HSE predicts that Nb3W5 [I-4m2] (remark: doubtful: it includes the strain energy of another functional's geometry) has a formation energy of -0.06 eV/atom.

HISS predicts that BaSrCuAg [No. 216] (at the lattice parameters of BaSrPdAg) has a theoretical band gap of 0.00 eV.

rVV10+SOC gives CuAl [No. 123] a theoretical band gap of 0.00 eV. Experimentally, CuAl (body-centered orthorhombic) has a band gap of 0 eV (metallic, no gap).

r²SCAN gives La2Ag2O5 [C2/m] (-1.5% biaxial strain in the (100) plane) a volume of 15.0 Å³/atom.

r²SCAN+D3(BJ) predicts that HfTi$_2$Te$_6$ [No. 162] ((0001) plane strained biaxially by -2%) has a lowest optical phonon at the zone centre (negative if imaginary) of 71.42 cm⁻¹.

CAM-B3LYP predicts that HgZn$_3$Se$_4$ [No. 160] has a volume of 24.7 Å³/atom.

r²SCAN gives Sr$_2$GeO$_4$ (strontium orthogermanate) [No. 11] a density of 4.703 g/cm³, a mean distance to the nearest neighbour of 1.964 Å, a lattice constant a of 5.732 Å, a lattice constant b of 5.858 Å, a lattice constant c of 6.950 Å and a β of the conventional cell of 109.3 °.

r²SCAN+D4 predicts that Ca$_2$CdO$_3$ [No. 164] (at the lattice parameters of Ca$_2$MgO$_3$) has a theoretical band gap of 3.56 eV.

GGA-PBEsol gives AgIn$_2$Sn [No. 99] a lowest optical phonon at the zone centre (negative if imaginary) of 23.55 cm⁻¹.

HSE gives LiScSn$_2$O$_6$ [No. 146] (under uniaxial strain of -2.4% in the [0001] direction) a lowest optical phonon at the zone centre (negative if imaginary) of 179.0 cm⁻¹.

HSE12 predicts that CsOsF$_6$ (cesium hexafluoroosmate(V)) [No. 166] has a theoretical band gap of 4.41 eV.

AM05 gives ScZn2SbSO5 [P1] a hole mass (harmonic mean over directions) of 1.220 m_e.